First-principles data

Formula	Symmetry	Case	Theory	Result	experiment
hexagonal Mn3Ge	No. 194	-	r²SCAN	relative increase in magnetic moments upon 1% volume expansion 1.19 %	-
Pb2SiSe4	No. 14	(1 0 -2) surface	r2SCAN+rVV10	surface energy per unit area 0.22 J/m2	-
RbSn3As3	Pnma	-	r2SCAN+rVV10, harmonic	lowest Γ-point optical phonon frequency (r2SCAN, negative if imaginary) 21 cm^-1; highest zone-centre mode frequency from r²SCAN, neglecting LO–TO splitting 238 cm^-1; r2SCAN frequency of the softest cell-doubling mode (imaginary shown as negative) 13 cm^-1; max. imag. phonon freq. (r2SCAN, listed as negative, 0 if none) 0 cm^-1; highest r2SCAN phonon frequency 238 cm^-1; mean vibrational frequency from the r²SCAN functional 126 cm^-1	-
Sm2FeGe4	No. 38	-	PBEsol	formation energy -0.66 eV per atom	-
InSiSe3	No. 162	-	HSE06	total magnetic moment per atom 0.00 μ_B/atom	-
CaMnSe2	No. 156	-	r²SCAN	total magnetic moment per atom 0.00 μ_B/atom	-
Mn2O3	Pbca	-	r2SCAN+U	calculated density 4.94 g/cm³; energy relative to competing phases -12 meV/atom	density 4.89 g/cm³ (α, 298 K)
Co3Os	No. 187	-	r²SCAN	total magnetic moment per atom 0.00 μ_B/atom	-